DFT results

We ran HSE06@PBE on the tetragonal ordered Ge₀.₅Si₀.₅O₂ (100) surface (No. 113) (film thickness 4.4 Å) and found that its calculated smallest direct gap is 5.764 eV.

We ran PBE0@PBE on the orthorhombic CsCNS (100) surface (No. 62) (film thickness 11.9 Å) and found that its CBM depth below vacuum is 0.78 eV.